Relaxed structures from a DFT study of octafluorocyclobutane adsorbed on bare AlN(10-10)

They can include metastable forms and reference structures, such as a clean host or a free molecule. Learned potentials proposed many of the starting structures, and made any amorphous part.

A slab (Al48C4F8N48), relaxed in r2SCAN+rVV10 with the first 48 atoms held:
108
Lattice="10.556 0 0 -4.6852 8.7729 0 0 0 30" pbc="T T F"
N 8.3 0.931 5.001
N 0.482 2.393 5
N 3.22 3.856 5
N 5.958 5.318 5
N -1.861 6.78 5
N 0.877 8.242 5
Al 1.306 0.851 5.201
Al 4.044 2.313 5.201
Al 6.782 3.775 5.202
Al -1.037 5.237 5.201
Al 1.701 6.699 5.201
Al 4.439 8.161 5.201
Al 6.656 0.716 5.763
N 3.024 0.928 5.84
Al -1.162 2.178 5.763
N 5.762 2.39 5.841
Al 1.576 3.64 5.763
N -2.057 3.853 5.841
Al 4.313 5.102 5.763
N 0.681 5.315 5.84
Al -3.505 6.564 5.763
N 3.419 6.777 5.84
Al -0.767 8.026 5.763
N -4.399 8.239 5.84
N 6.92 0.221 7.64
N -0.898 1.683 7.64
N 1.84 3.146 7.64
N 4.577 4.608 7.64
N -3.241 6.07 7.64
N -0.503 7.532 7.64
Al -0.009 0.019 7.68
Al 2.728 1.482 7.68
Al 5.466 2.944 7.681
Al -2.352 4.406 7.681
Al 0.386 5.868 7.68
Al 3.123 7.33 7.68
Al 5.277 0.003 8.512
N 1.644 0.218 8.535
Al 8.015 1.465 8.512
N 4.381 1.681 8.535
Al 0.197 2.927 8.512
N 7.119 3.143 8.536
Al 2.934 4.389 8.512
N -0.699 4.605 8.535
Al 5.673 5.851 8.512
N 2.038 6.067 8.535
Al -2.146 7.314 8.512
N 4.777 7.529 8.535
Al 1.368 0.735 10.347
N 8.29 0.949 10.321
Al 4.106 2.195 10.346
N 0.47 2.411 10.324
Al 6.845 3.657 10.346
N 3.209 3.873 10.322
Al -0.975 5.121 10.347
N 5.949 5.336 10.322
Al 1.762 6.584 10.345
N -1.868 6.8 10.324
Al 4.5 8.047 10.345
N 0.868 8.26 10.321
Al 6.637 0.75 11.182
N 3.011 0.951 11.22
Al 9.371 2.209 11.181
N 5.748 2.415 11.213
Al 1.555 3.675 11.174
N -2.069 3.876 11.22
Al 4.295 5.137 11.171
N 0.668 5.339 11.22
Al -3.523 6.6 11.174
N 3.406 6.8 11.215
Al -0.781 8.063 11.181
N -4.412 8.264 11.22
N 6.929 0.203 13.008
N 9.663 1.659 13.023
N 1.85 3.122 13.013
N 4.589 4.585 13.007
N -3.227 6.048 13.013
N -0.486 7.514 13.023
Al 2.752 1.451 13.096
Al 5.484 2.91 13.086
Al 8.216 4.369 13.096
Al 0.403 5.837 13.097
Al 3.139 7.3 13.087
Al -4.678 8.76 13.098
Al 0.131 3.046 13.646
Al 2.873 4.506 13.643
Al 5.609 5.967 13.643
Al -2.208 7.434 13.645
Al 5.222 0.121 13.684
Al 7.947 1.577 13.683
N 1.654 0.203 13.865
N 4.393 1.671 13.864
N 7.121 3.128 13.863
N -0.692 4.588 13.865
N 2.051 6.048 13.86
N 4.785 7.508 13.861
F 8.117 0.828 15.775
F 1.047 8.322 15.765
C 5.97 0.296 16.889
C 7.353 1.053 16.89
F 7.276 2.343 17.141
F 4.931 1.058 17.161
F 1.885 6.878 17.777
F 4.207 8.177 17.827
C 7.837 0.164 18.097
C 1.778 8.167 18.082
F 8.04 0.873 19.209
F 1.055 8.33 19.191

A slab (Al48C4F8N48), relaxed in r2SCAN+rVV10 with the first 48 atoms held:
108
Lattice="10.556 0 0 -4.6852 8.7729 0 0 0 30" pbc="T T F"
N 8.3 0.931 5.001
N 0.482 2.393 5
N 3.22 3.856 5
N 5.958 5.318 5
N -1.861 6.78 5
N 0.877 8.242 5
Al 1.306 0.851 5.201
Al 4.044 2.313 5.201
Al 6.782 3.775 5.202
Al -1.037 5.237 5.201
Al 1.701 6.699 5.201
Al 4.439 8.161 5.201
Al 6.656 0.716 5.763
N 3.024 0.928 5.84
Al -1.162 2.178 5.763
N 5.762 2.39 5.841
Al 1.576 3.64 5.763
N -2.057 3.853 5.841
Al 4.313 5.102 5.763
N 0.681 5.315 5.84
Al -3.505 6.564 5.763
N 3.419 6.777 5.84
Al -0.767 8.026 5.763
N -4.399 8.239 5.84
N 6.92 0.221 7.64
N -0.898 1.683 7.64
N 1.84 3.146 7.64
N 4.577 4.608 7.64
N -3.241 6.07 7.64
N -0.503 7.532 7.64
Al -0.009 0.019 7.68
Al 2.728 1.482 7.68
Al 5.466 2.944 7.681
Al -2.352 4.406 7.681
Al 0.386 5.868 7.68
Al 3.123 7.33 7.68
Al 5.277 0.003 8.512
N 1.644 0.218 8.535
Al 8.015 1.465 8.512
N 4.381 1.681 8.535
Al 0.197 2.927 8.512
N 7.119 3.143 8.536
Al 2.934 4.389 8.512
N -0.699 4.605 8.535
Al 5.673 5.851 8.512
N 2.038 6.067 8.535
Al -2.146 7.314 8.512
N 4.777 7.529 8.535
Al 1.369 0.733 10.346
N 8.289 0.949 10.322
Al 4.105 2.197 10.346
N 0.473 2.412 10.322
Al 6.843 3.66 10.346
N 3.211 3.876 10.324
Al -0.975 5.123 10.346
N 5.949 5.336 10.321
Al 1.764 6.583 10.348
N -1.872 6.798 10.323
Al 4.501 8.044 10.345
N 0.865 8.259 10.325
Al 6.636 0.75 11.174
N 3.012 0.953 11.217
Al -1.181 2.213 11.172
N 5.748 2.414 11.219
Al 1.557 3.677 11.173
N -2.069 3.877 11.217
Al 4.299 5.139 11.181
N 0.668 5.34 11.222
Al 7.031 6.598 11.183
N 3.407 6.801 11.221
Al -0.789 8.059 11.18
N -4.413 8.263 11.213
N 6.93 0.197 13.014
N -0.887 1.661 13.008
N 1.852 3.125 13.011
N 4.593 4.59 13.018
N 7.323 6.05 13.013
N -0.497 7.508 13.025
Al 2.741 1.448 13.091
Al 5.483 2.913 13.094
Al -2.336 4.377 13.091
Al 0.402 5.837 13.101
Al 3.15 7.3 13.099
Al -4.678 8.758 13.085
Al 5.211 0.123 13.648
Al 7.953 1.582 13.644
Al 0.133 3.045 13.645
Al 2.873 4.51 13.643
Al 5.615 5.964 13.692
Al -2.216 7.429 13.674
N 1.647 0.207 13.853
N 4.387 1.666 13.864
N 7.13 3.123 13.858
N -0.691 4.586 13.865
N 2.05 6.052 13.866
N 4.791 7.519 13.87
F 5.998 5.326 15.722
F -2.265 6.744 15.945
C 6.144 6.061 16.872
C -3.181 7.039 16.918
F -3.447 8.324 16.943
F 5.002 6.642 17.186
F 7.353 4.109 17.624
C 6.772 5.231 18.049
C -2.745 6.386 18.282
F -1.473 6.021 18.374
F 5.947 4.98 19.062
F -3.087 7.164 19.317

A slab (Al48C4F8N48), relaxed in r2SCAN+rVV10 with the first 48 atoms held:
108
Lattice="10.556 0 0 -4.6852 8.7729 0 0 0 30" pbc="T T F"
N 8.3 0.931 5.001
N 0.482 2.393 5
N 3.22 3.856 5
N 5.958 5.318 5
N -1.861 6.78 5
N 0.877 8.242 5
Al 1.306 0.851 5.201
Al 4.044 2.313 5.201
Al 6.782 3.775 5.202
Al -1.037 5.237 5.201
Al 1.701 6.699 5.201
Al 4.439 8.161 5.201
Al 6.656 0.716 5.763
N 3.024 0.928 5.84
Al -1.162 2.178 5.763
N 5.762 2.39 5.841
Al 1.576 3.64 5.763
N -2.057 3.853 5.841
Al 4.313 5.102 5.763
N 0.681 5.315 5.84
Al -3.505 6.564 5.763
N 3.419 6.777 5.84
Al -0.767 8.026 5.763
N -4.399 8.239 5.84
N 6.92 0.221 7.64
N -0.898 1.683 7.64
N 1.84 3.146 7.64
N 4.577 4.608 7.64
N -3.241 6.07 7.64
N -0.503 7.532 7.64
Al -0.009 0.019 7.68
Al 2.728 1.482 7.68
Al 5.466 2.944 7.681
Al -2.352 4.406 7.681
Al 0.386 5.868 7.68
Al 3.123 7.33 7.68
Al 5.277 0.003 8.512
N 1.644 0.218 8.535
Al 8.015 1.465 8.512
N 4.381 1.681 8.535
Al 0.197 2.927 8.512
N 7.119 3.143 8.536
Al 2.934 4.389 8.512
N -0.699 4.605 8.535
Al 5.673 5.851 8.512
N 2.038 6.067 8.535
Al -2.146 7.314 8.512
N 4.777 7.529 8.535
Al 1.369 0.733 10.346
N 8.29 0.948 10.322
Al 4.105 2.196 10.345
N 0.473 2.411 10.322
Al 6.843 3.66 10.346
N 3.211 3.875 10.323
Al -0.975 5.123 10.344
N 5.951 5.338 10.326
Al 1.762 6.583 10.347
N -1.871 6.798 10.321
Al 4.502 8.043 10.346
N 0.864 8.259 10.323
Al 6.636 0.75 11.172
N 3.011 0.954 11.216
Al -1.18 2.211 11.173
N 5.748 2.415 11.217
Al 1.558 3.674 11.174
N -2.067 3.877 11.216
Al 4.297 5.138 11.177
N 0.667 5.337 11.22
Al -3.518 6.603 11.187
N 3.405 6.799 11.219
Al -0.791 8.059 11.182
N -4.413 8.263 11.216
N 6.932 0.195 13.01
N -0.885 1.662 13.011
N 1.85 3.126 13.014
N 4.592 4.587 13.019
N -3.222 6.052 13.025
N -0.496 7.509 13.013
Al 2.741 1.444 13.093
Al 5.484 2.91 13.094
Al 8.219 4.373 13.085
Al 0.4 5.837 13.092
Al 3.141 7.296 13.096
Al -4.67 8.76 13.093
Al 5.211 0.12 13.641
Al 7.953 1.579 13.643
Al 0.132 3.047 13.649
Al 2.872 4.508 13.651
Al 5.614 5.973 13.656
Al -2.2 7.424 13.715
N 1.652 0.203 13.855
N 4.389 1.663 13.858
N 7.131 3.12 13.852
N -0.697 4.59 13.875
N 2.044 6.05 13.864
N 4.786 7.514 13.86
F -1.677 7.003 15.775
F 7.061 5.129 16.28
F -1.874 3.696 16.708
F -0.08 5.783 16.693
C -1.352 6.109 16.776
C -2.348 4.907 16.945
F -2.625 7.667 18.119
C -1.771 6.643 18.194
C -2.501 5.281 18.466
F 6.809 5.369 18.921
F -0.76 6.937 19.007
F -1.774 4.474 19.248
